First-principles data

beta-Mn-type Al$_{2}$Mo$_{3}$C, Zr substitutional on Mo, 1 in 12; PBEsol; ΔE$_{sub}$ -0.91 eV